{"compound": "amorphous In-Ga-Zn-O (In:Ga:Zn = 5:1:3)", "system": "O atom (neighbours In at 2.10 Å (which has 5 O), In at 2.11 Å (6 O), In at 2.15 Å (6 O)), defect-free, quenched sample 1", "method": "DFT-r2SCAN", "remark": "not checked against measurements; a learned potential made the glass", "initial-state O 1s binding-energy shift (relative to its element's mean in the defect-free film) [eV]": -0.54}
{"compound": "gas-phase dissociative electron attachment e⁻ + BiPh → Bi⁻ + Ph", "method": "CCSD(T)//ωB97X-D3(BJ)", "remark": "not checked against measurements", "thermochemical threshold energy at 0 K [eV]": 1.14}
{"compound": "amorphous InGaZnO4 with 6.9 OH per nm²", "system": "C atom (bonded to H, 2 C and Hf; one of 5 alike) of intact adsorbed HfCp(NMe2)3, coverage 0.86 per nm²", "method": "PBEsol ΔSCF on r2SCAN+rVV10 geometries", "remark": "not checked against measurements; one small patch, and a learned potential made the glass; the surface is metastable, as it has a lower form", "core-level C 1s binding-energy shift (relative to C bonded to H, 2 C and Hf in gaseous HfCp(NMe2)3) [eV]": -0.50}
{"compound": "gas-phase reaction e + ScI → Sc⁺ + I + 2e", "method": "CCSD(T)//ωB97X-D3(BJ)", "remark": "not checked against measurements; includes a large, rough spin-orbit shift; a ground state's spin is unsure", "thermochemical threshold energy at 0 K [eV]": 9.41}
{"compound": "Σ7 (321)[-111] symmetric tilt grain boundary in rock-salt TaC", "method": "r2SCAN + Landauer transport", "remark": "this method missed its lab check on pure metals' clean boundaries; may not be converged", "specific resistance [fΩ m²]": 1.45, "mean electron reflection probability [%]": 61.4, "Landauer conductance per area [×10¹⁵ S/m²]": 0.4252}
{"compound": "clean copper (111) surface", "system": "reaction Hf(NMe2)4 → C8H23HfN4* + H* (by C-H scission; Hf(NMe2)4 = tetrakis(dimethylamido)hafnium) at a full inhibitor layer of HCOOH (bound by HCOOH → CHO2* + ½ H2; 6.7 per nm²), less one molecule per cell,, 1.48 nm² cell", "method": "optB88-vdW//r2SCAN+rVV10", "remark": "not checked against measurements; an unconfirmed saddle; the inhibitors move aside, over an unknown barrier", "transition-state energy (relative to the separated reactants) [eV]": -1.38, "activation barrier (from the adsorbed state) [eV]": 0.40}
{"compound": "initially bare α-MoO3(010), after replacing 0.8 O per nm² by 2 F each", "system": "reaction O(surface) + 2 HF(g) → 2 F(surface) + H2O(g), 1.29 nm² cell", "method": "RPA@PBEsol//r2SCAN+rVV10", "remark": "not checked against measurements; the slab may be too thin", "mean reaction energy (from zero up to this coverage) [eV]": 0.32}
{"compound": "exit-channel complex of the protolysis IrF6(g) + HI(g) → IrF5I(g) + HF(g)", "system": "quartet", "method": "r2SCAN-D4//ωB97X-D3(BJ)", "remark": "not checked against measurements; strong spin-orbit coupling is left out", "enthalpy at 298 K relative to the separated reactants [kJ/mol]": -77.1}
{"compound": "Ta", "space_group": "Im-3m, cubic", "system": "substitutional Cu on the Ta site at the 1/2⟨111⟩ edge dislocation, Burgers vector 1/2⟨111⟩, line along ⟨112⟩, glide plane (110), one defect per 8.0 Å of line", "method": "r2SCAN on PBEsol geometries", "remark": "this method missed its lab check", "binding energy to the dislocation (positive if they attract) [eV]": 0.78}
{"compound": "clean tungsten (110) surface", "system": "reaction HfCp(NMe2)3 → C11H22HfN3* + H* (by C-H scission; HfCp(NMe2)3 = (cyclopentadienyl)tris(dimethylamido)hafnium) at a full inhibitor layer of ethanethiol (bound by EtSH → C2H5S* + ½ H2; 6.1 per nm²), less one molecule per cell,, 1.48 nm² cell, gas at 10 Pa", "method": "transition-state theory on optB88-vdW//r2SCAN+rVV10", "remark": "not checked against measurements; a product has no bond to the surface, and might desorb; assumes that the H is carried off; with estimated vibrations", "log10 of the net rate per site in s⁻¹, ignoring competing reactions (150 °C)": -8.6, "log10 of the net rate per site in s⁻¹, ignoring competing reactions (250 °C)": -8.3, "log10 of the net rate per site in s⁻¹, ignoring competing reactions (350 °C)": -8.1}
{"compound": "dissociation of adsorbed SiHI2 into SiI2* and H* on Si-terminated C54 TiSi2(111)", "method": "harmonic transition-state theory on optB88-vdW//rev-vdW-DF2", "remark": "the same calculation in rev-vdW-DF2 missed its lab check on barriers", "log10 of the forward rate constant in s⁻¹ (200 °C)": 9.7, "log10 of the forward rate constant in s⁻¹ (300 °C)": 10.2, "log10 of the forward rate constant in s⁻¹ (400 °C)": 10.6, "log10 of the backward rate constant in s⁻¹ (300 °C, per site at unit coverages)": 9.7}
{"compound": "Cl-capped silicon (100)-(2×1) surface, one Cl on each atom of the dimers", "system": "(tert-butyl)phosphine adsorbed, 1.18 nm² cell", "method": "rev-vdW-DF2//r2SCAN+rVV10", "remark": "not checked against measurements", "molecular adsorption energy (negative if bound) [eV]": -0.27}